First-principles data

* interstitial H in a stack of amorphous HfO2 between TiN(111) electrodes with 5.2 more O per nm², 8.9 Å from the electrode's outer plane at interface 1, in the amorphous HfO2, 8.6×10¹³ per cm²: LAK (remark: one site in one model; the defect moves or rebonds away from this site) charge state of the defect when the electrode sets the Fermi level 0.00 e, number of electrons donated to the metal gate by the defect, Bader partitioning 0.06, Bader charge on H -0.62 e
* F on O's site in a stack of monoclinic ZrO2(010) between TiN(001) electrodes with 5.5 more O per nm², 10.0 Å from the electrode's outer plane at interface 1, in the monoclinic ZrO2, at a site bonded to 3 Zr, 9.2×10¹³ per cm²: r2SCAN (remark: one site in one model) charge state of the defect when the electrode sets the Fermi level 1 e, number of electrons donated to the metal gate by the defect, Bader partitioning 0.36, Bader charge on F -0.81 e, minimum bond length at the F atom (F–Zr bond) 2.18 Å